Simulation summary

formula; system; functional; remark; segregation energy from a substitutional site in bulk Cu (negative if bound) [eV]
Al at the Σ17 (410) symmetric tilt grain boundary ([001] tilt axis) in fcc Cu; substituting for Cu 2.7 Å from the boundary plane, one solute atom per 0.79 nm²; r2SCAN; this method missed its lab check; 0.01